Computed values

r2SCAN predicts that the (10-10) surface of CaTaN2 in R-3m (9.1 Å film) has an electronic density of states near the Fermi level (within about 0.2 eV) of 0.414 states/eV per atom.
r2SCAN gives ordered Hf0.2Ti0.8C (100) in I4/m (10.3 Å thin film) an electronic density of states near the Fermi level (within about 0.2 eV) of 0.158 states/eV per atom.